{"formula": "orthorhombic KCuAlF6", "sg": "Pnma", "case": "(001)-oriented surface, K termination above 3 F, from the bulk band edges", "xc": "r2SCAN", "EA [eV]": 4.63}
{"formula": "La2Mn2O3Se2", "sg": "I4/mmm", "case": "(101) surface, ending in La over O, from the bulk band edges", "xc": "HSE06", "EA [eV]": 1.04}
{"formula": "triclinic ordered AgCd0.5Zn1.5GaS4", "sg": "P1", "case": "(001)-oriented surface, S termination above 2 Zn, from the bulk band edges", "xc": "r2SCAN", "EA [eV]": 4.32}
{"formula": "monoclinic TeSe2", "sg": "C2", "case": "(100)-oriented surface, Se termination above Te, from the bulk band edges", "xc": "HSE06", "EA [eV]": 4.18}